| Compound | Symmetry | Case | Theory | Remark | Result |
|---|---|---|---|---|---|
| Ag1 Nb3 Pt1 W3 | Pmmm | constrained to the W3Mo3PtAg lattice | r²SCAN+SOC | - | density of states N(E) averaged over approximately EF ± 0.2 eV 0.923 states/eV per atom |
| Ca1 O6 Pt1 Sr1 Zr1 | Pmmm | - | LDA | doubtful | density of states N(E) averaged over approximately EF ± 0.2 eV 0.249 states/eV per atom |
| Hf1 Li1 Zr2 | Pmm2 | - | PBE | - | density of states N(E) averaged over approximately EF ± 0.2 eV 1.224 states/eV per atom; average band velocity magnitude at EF 2.442 10⁵ m/s |
| Nb2 Ru5 Ti3 | P2/m | +0.8% [100] uniaxial strain | SCAN | - | density of states N(E) averaged over approximately EF ± 0.2 eV 0.634 states/eV per atom |
| ZrW2 | Fd-3m | - | PW91 | - | density of states N(E) averaged over approximately EF ± 0.2 eV 0.476 states/eV per atom |
| Pd1 Pt4 | R-3m | biaxially strained by +1.6% in the (0001) plane, cell otherwise fixed | rev-vdW-DF2 | - | density of states N(E) averaged over approximately EF ± 0.2 eV 1.957 states/eV per atom |
| Ge4 Ni2 Pd1 Ru1 | Pm | (001)-plane biaxial strain: -0.75% | r2SCAN | - | density of states N(E) averaged over approximately EF ± 0.2 eV 0.313 states/eV per atom; elastic strain energy 1.249 meV per atom; half-trace of the in-plane stress tensor (compression negative) -1.802 GPa |
| C1 Hf2 N1 Zr1 | R3m | (0001)-plane biaxial strain: -1% | PBEsol | - | density of states N(E) averaged over approximately EF ± 0.2 eV 0.702 states/eV per atom; elastic strain energy 3.200 meV per atom; half-trace of the in-plane stress tensor (compression negative) -3.668 GPa |